RPBE//rev-vdW-DF2 gives the elementary step CH3C(O)NC* + * → CH3CO* + CN* on Ru(0001) (remark: not checked against measurements) a surface reaction energy ΔE, each adsorbate in its own cell of 0.25 eV.

r2SCAN+rVV10//rev-vdW-DF2 gives the elementary step CH3OH* + * → CH3* + OH* on Mo(111) (remark: not checked against measurements) a surface reaction energy ΔE, each adsorbate in its own cell of -1.74 eV.